* Zr2V3Ir in No. 194, (10-10) face, 4.4-Å-thick slab: r²SCAN E_surf 2.40 J m-2
* Li4CuNBr2 in Immm, (100) surface, 7.3 Å film: GGA-PBEsol computed smallest direct gap 0.506 eV
* CoAg2Cu3 in P-3m1, (10-10) surface, 9.2 Å film: HSE computed energy gap 0.00 eV
* Co3CuAl2 in No. 99, (110) face, 3.9-Å-thick slab: PBEsol+DMFT largest screened d-shell local moment in the paramagnetic phase 0.938 Bohr magnetons, largest unscreened (instantaneous) d-shell local moment 1.589 Bohr magnetons, quasiparticle mass enhancement factor m*/m_b 2.466
* CrMn2Si in No. 123: r²SCAN lowest zone-center optical phonon frequency (negative if imaginary) 180.7 1/cm
* LaNi3Cu2 in No. 191, La_i^{0} defect, 36-atom supercell: WC DOS near E_F (about ±0.4 eV) 0.612 states/eV per atom
* Cr8B3C in No. 5: r²SCAN volume 9.1 Å^3/atom
* InGa7 in No. 139: GGA-PBEsol enthalpy of formation 0.04 eV atom⁻¹